{"compound": "Sr₆Bi₂Al₁₂O₂₇", "space_group": "R3, #146", "method": "r2SCAN", "distance to the next valence band [eV]": 0.34}
{"compound": "BaPuO₄", "space_group": "Pbcm, #57", "method": "r²SCAN+U", "sizes of spin moments (with spin-orbit coupling, Pu) [μB]": 1.72, "net spin moment (with spin-orbit coupling) [μB per formula unit]": 1.89}
{"compound": "rhombohedral CuTi₂S₄", "method": "r2SCAN", "states at the Fermi level per eV per atom of its element (Cu 3d)": 0.067, "states at the Fermi level per eV per atom of its element (Ti 3d)": 1.20, "states at the Fermi level per eV per atom of its element (S 3p)": 0.068}
{"compound": "Ce₆Ru₂Hg", "space_group": "C2/m, #12", "method": "r2SCAN", "mean Bader charge (Ce) [e]": 0.72, "mean Bader charge (Ru) [e]": -1.33, "mean Bader charge (Hg) [e]": -1.64}